1. HfPd2Te6 (space group P-3m1), Mo substituting for Pd, 1 in 8: rVV10 density of states within about 0.4 eV of the Fermi energy 0.508 states/eV per atom
2. Gd2CuO4 (space group I4/mmm): HSE06 density of states within about 0.4 eV of the Fermi energy 0.087 states/eV per atom, spin polarisation of the electronic states near the Fermi level 2.89 %, maximum local spin moment 6.923 μ_B